compound	system	theory	remark	vibrational frequency of S in the fixed host (lowest of three modes) [cm⁻¹]	vibrational frequency of S in the fixed host (middle of three modes) [cm⁻¹]	vibrational frequency of S in the fixed host (highest of three modes) [cm⁻¹]
added sulfur atom in amorphous Ti42Si8N50	in one cell, at the highest saddle of the easiest endless path, with nearby atoms N 2.07, Si 2.14, Ti 2.29, Ti 2.55 Å away	r2SCAN	a learned potential made the glass; no mode is imaginary here, as the unstable one also moves the host	131	306	384